Computed values

Q: What does DFT (r2SCAN) give for PdAu2Ga6 in Immm?
A: The ratio of absorption cross-section to particle volume for a small sphere suspended in water at wavelengths of 400 to 700 nm is 12 μm²/μm³ and the ratio of absorption cross-section to particle volume for a small sphere suspended in water at wavelengths of 700 to 1350 nm is 3.3 μm²/μm³.